First-principles data

| Crystal | Symmetry | Functional | Result |
|---|---|---|---|
| K2C2O4 | Pbam | r²SCAN | CBM effective mass 1.60 mₑ |
| ordered CrSe<sub>0.5</sub>S<sub>1.5</sub> | P3m1 | r²SCAN+rVV10 | CBM effective mass 3.80 mₑ |
| AuSiTe | Pnma | r²SCAN+rVV10 | C11 61.6 GPa; C12 16.3 GPa; C13 24.1 GPa; C22 76.4 GPa; C23 29.2 GPa; C33 63.3 GPa |
| ZnScInTe<sub>3</sub> | Pnma | r²SCAN+rVV10 | avg. Bader vol. (Zn) 15.4 Å3; avg. Bader vol. (Sc) 11.9 Å3; avg. Bader vol. (In) 29.0 Å3; avg. Bader vol. (Te) 40.4 Å3 |